Calculated properties

Task: estimate the DFT (r2SCAN) result for a C-on-N substitution in cubic Ti3Zn3N [Fd-3m] (1 out of 4) (remark: doubtful: it includes the strain energy of another functional's geometry).
Answer: ΔE_sub 1.98 eV

Q: What does SevenNet-0 (machine-learned potential) give for a P-on-N substitution (site 1 of 2) in rhombohedral Hf4CN3 [R-3m] (1 out of 12)?
A: The ΔE_sub is 2.68 eV.

Task: estimate the DFT (r2SCAN) result for a Cu-on-Ge substitution (site 4 of 4) in monoclinic Ge2STe [Cm] (1 out of 16) (remark: doubtful: it includes the strain energy of another functional's geometry).
Answer: ΔE_sub 0.12 eV

Q: What does SevenNet-0 (machine-learned potential) give for a Cu-on-Cd substitution in orthorhombic CdInAlO4 [Imma] (1 out of 4)?
A: The ΔE_sub is 1.56 eV.

Q: What does DFT (PBE) give for a C-on-N substitution in B1 zirconium nitride (1 out of 16) (remark: doubtful: it includes the strain energy of another functional's geometry)?
A: The ΔE_sub is 1.40 eV.

Task: estimate the DFT (r2SCAN) result for a Ga-on-Si substitution (10-fold site) in rhombohedral RuPdSi4 [R-3m] (1 out of 16) (remark: doubtful: it includes the strain energy of another functional's geometry).
Answer: ΔE_sub 0.11 eV

Q: What does r2SCAN+rVV10 give for a Mn-on-Li substitution in tetragonal lithium hydroxide (LiOH) [P4/nmm] (1 out of 16) (remark: doubtful: it includes the strain energy of another functional's geometry)?
A: The ΔE_sub is 3.44 eV.

Task: estimate the DFT (PBEsol) result for a S-on-N substitution in Ti2InN MAX phase (1 out of 8).
Answer: ΔE_sub 2.04 eV